We ran HSE on the aluminum–copper complex (Al_{Hf}–Cu_{i}) in monoclinic hafnium oxide (charge +3, spin 1/2, about C1 symmetry, nucleus: O with 1 Cu at 1.80 Å, 1 Al at 2.18 Å and 2 Hf at 2.23 to 2.36 Å, 2.61 Å from the atom with the most spin) and found that its net p spin on the atom (in its PAW sphere) is 0.025 electrons.